Simulation summary

## bixbyite indium sesquioxide, bismuth at the indium position (Bi_In), In(C2) site, q = +2
DFT-r2SCAN results
separation between the bismuth atom and each of its 2 nearest oxygen atoms: 2.10 Å
Bi–O stretching force constant for the 2 nearest O neighbors: 10.3 eV/Å²
d(Bi–O) for the 3rd–4th nearest O atoms: 2.14 Å
Bi–O bond-stretching force constant k (3rd–4th closest O atoms): 8.2 eV/Å²
Bi–O distance (5th to 6th nearest O atoms): 2.17 Å
k_stretch(Bi–O) for the 5th–6th nearest O: 6.7 eV/Å²